Computed values

ferroelectric o-phase (Pca21) Hf0.5Zr0.5O2 (001) layer between two grounded Ti-terminated TiN (111) contacts, 8 cation planes thick, ordered alloy, rock-salt TiN strained to fit the film, abrupt single-domain model, polarization counted from cubic fluorite, with W in place of all the outermost cations and 1 O added for each outermost cation at its top interface, at the bottom electrode by PBEsol with a finer k-mesh on r2SCAN+rVV10 geometries (remark: the same calculation in r2SCAN+rVV10 missed its lab check; sensitive to spin; includes any change in the interface's bonding) -> change in electron Schottky barrier height on polarization reversal (P away from minus toward the electrode) 0.62 eV
ferroelectric o-phase (Pca21) HfO2 (001) layer between two grounded Ta-terminated TaC (111) contacts, 8-cation-layer film, NaCl-type TaC coherently strained to it, single domain, atomically abrupt interfaces, cubic fluorite as the polarization reference by spin-polarized r2SCAN+rVV10 on geometries relaxed without spin (remark: the same calculation in r2SCAN+rVV10 missed its lab check; includes any change in the interface's bonding) -> change in electron Schottky barrier height on polarization reversal (P away from minus toward the electrode) -0.85 eV
(111)-oriented polar orthorhombic Hf0.5Zr0.5O2 (space group Pca2_1) between short-circuited (0001)-oriented ruthenium electrodes, 6 cation planes thick, ordered alloy, hcp Ru strained to fit the film, abrupt single-domain model, polarization counted from cubic fluorite, with Nb in place of the metal of the electrode's first plane at its top interface, at the top electrode by RPBE on r2SCAN+rVV10 geometries (remark: the same calculation in r2SCAN+rVV10 missed its lab check; includes any change in the interface's bonding) -> change in electron Schottky barrier height on polarization reversal (P away from minus toward the electrode) -0.24 eV
short-circuited TiN(111)/Al0.67Sc0.33N(0001)/TiN(111) capacitor with a wurtzite film and Ti-terminated electrodes, 8 cation planes thick, ordered alloy with zigzag chains of the rarer cation, rock-salt TiN strained to fit the film, abrupt single-domain model, with Sc in place of all the outermost cations at its top interface, at the top electrode by LDA on r2SCAN+rVV10 geometries (remark: the same calculation in r2SCAN+rVV10 missed its lab check; the electrode is strained by up to 5.6%; carriers spilled into the film in r2SCAN+rVV10, so barriers and fields reflect a pinned band edge, not the interface; includes any change in the interface's bonding) -> change in electron Schottky barrier height on polarization reversal (P away from minus toward the electrode) -1.70 eV
a shorted capacitor of polar (Pca21) ZrO2 (001) between Mo(110) electrodes, 8 cation planes thick, bcc Mo strained to fit the film, abrupt single-domain model, polarization counted from cubic fluorite, with 1/2 O added and 1/2 H added for each outermost cation at its top interface, at the top electrode by RPBE on r2SCAN+rVV10 geometries (remark: the same calculation in r2SCAN+rVV10 missed its lab check; includes any change in the interface's bonding) -> change in electron Schottky barrier height on polarization reversal (P away from minus toward the electrode) -0.10 eV
(111)-oriented polar orthorhombic ZrO2 (space group Pca2_1) between short-circuited (0001)-oriented ruthenium electrodes, 6 cation planes thick, hcp Ru strained to fit the film, abrupt single-domain model, polarization counted from cubic fluorite, with 1/2 O removed and 1/2 F added for each outermost cation at its top interface, at the bottom electrode by r2SCAN+rVV10 (remark: this method missed its lab check; includes any change in the interface's bonding) -> change in electron Schottky barrier height on polarization reversal (P away from minus toward the electrode) -0.28 eV, effective electrode screening length (λ_eff) -0.033 Å
ferroelectric o-phase (Pca21) Hf0.5Zr0.5O2 (001) layer between two grounded O-terminated RuO2 (100) contacts, 8 cation planes thick, ordered alloy, rutile RuO2 strained to fit the film, abrupt single-domain model, polarization counted from cubic fluorite, with 1 O added for each outermost cation at its top interface, at the bottom electrode by r2SCAN+rVV10 (remark: this method missed its lab check; carriers spilled into the film in r2SCAN+rVV10, so barriers and fields reflect a pinned band edge, not the interface; sensitive to spin; includes any change in the interface's bonding) -> change in electron Schottky barrier height on polarization reversal (P away from minus toward the electrode) 1.57 eV, effective electrode screening length (λ_eff) 0.138 Å
short-circuited RhAl(110)/Hf0.5Zr0.5O2(001)/RhAl(110) capacitor with a ferroelectric Pca2_1 film, monodomain ordered-alloy ferroelectric 8 cation layers thick, CsCl-type RhAl constrained to its in-plane lattice, abrupt interfaces, polarization with respect to Fm-3m fluorite by RPBE on r2SCAN+rVV10 geometries (remark: the same calculation in r2SCAN+rVV10 missed its lab check; includes any change in the interface's bonding) -> change in electron Schottky barrier height on polarization reversal (P away from minus toward the electrode) -0.67 eV